Simulation summary

DFT-r2SCAN gives the neutral point defect V_In (site 1 of 3) in InAlPSb in Pmm2 (relative to the pure elements, supercell of 24 atoms) a formation energy E_f of 1.72 eV.

r²SCAN+SOC gives the neutral point defect V_Ca in CaCuSn in P31m (relative to the pure elements, supercell of 27 atoms) (remark: doubtful: it includes the strain energy of another functional's geometry) a formation energy E_f of 2.51 eV.

DFT-PBEsol gives a neutral Mg vacancy (next to 2 Al and 10 Mg) in Mg14AlSn in P312 (48-atom cell, from the pure elements) a formation energy E_f of 0.74 eV.

r²SCAN+SOC gives the neutral point defect V_Ge in Pd4Ga3Ge in R3 (relative to the pure elements, supercell of 32 atoms) (remark: doubtful: it includes the strain energy of another functional's geometry) a formation energy E_f of 1.03 eV.

rVV10 predicts that a neutral O interstitial in TiSn2PtSe8 in P3m1 (36-atom cell, from the pure elements) has a formation energy E_f of -0.72 eV.

DFT-PBEsol gives a neutral Se vacancy (6-fold site) in SrCaMnSe3 in Cmcm (36-atom cell, from the pure elements) (remark: not the ground state) a formation energy E_f of 4.01 eV.

r²SCAN+SOC gives the neutral point defect V_Hg (next to 2 S and 2 Se) in Hg2Zn5S6Se in P1 (relative to the pure elements, supercell of 28 atoms) (remark: doubtful: it includes the strain energy of another functional's geometry) a formation energy E_f of 2.21 eV.

BEEF-vdW predicts that the neutral point defect V_Al in Zn3Al in I4/mmm (32-atom supercell, Zn-rich conditions) (remark: doubtful: it includes the strain energy of another functional's geometry) has a formation energy E_f of 0.31 eV.

DFT-PBEsol predicts that the neutral point defect V_Al in ordered In0.75Al0.25N in Pmm2 (relative to the pure elements, supercell of 32 atoms) has a formation energy E_f of 9.08 eV.

optB88-vdW gives the neutral point defect V_Mo in Ta3Mo in P4/nmm (32-atom supercell, Ta-rich conditions) (remark: doubtful: it includes the strain energy of another functional's geometry) a formation energy E_f of 2.43 eV.

DFT-r2SCAN gives the neutral point defect V_Sr in SrAl in Cmcm (32-atom supercell, Al-rich conditions) a formation energy E_f of 0.59 eV.

r²SCAN+D3(BJ) predicts that the neutral point defect V_Hf (8-fold site) in Hf2Te3 in R-3 (30-atom supercell, Te-rich conditions) (remark: doubtful: it includes the strain energy of another functional's geometry) has a formation energy E_f of -2.10 eV.

DFT-HSE06 gives the neutral point defect Tl_Na (site 2 of 2) in Na2TlBiI6 in R3 (relative to the pure elements, supercell of 30 atoms) (remark: doubtful: it includes the strain energy of another functional's geometry) a formation energy E_f of 1.36 eV.

DFT-HSE06 gives a neutral Ti vacancy (site 2 of 3) in Ti6TaAlC4 in P-6m2 (48-atom cell, from the pure elements) (remark: doubtful: it includes the strain energy of another functional's geometry) a formation energy E_f of 5.43 eV.

PET-MAD-S 1.6 (machine-learned potential) predicts that a neutral Te-on-Se antisite (next to 5 Pb and 1 Sn) in Pb3SnSe3Te in Amm2 (32-atom cell, from the pure elements) has a formation energy E_f of 0.24 eV.

r²SCAN+D3(BJ) gives the neutral point defect V_Pt (site 3 of 7) in Pt7PdGe2Si6 in Pm (relative to the pure elements, supercell of 32 atoms) a formation energy E_f of 1.47 eV.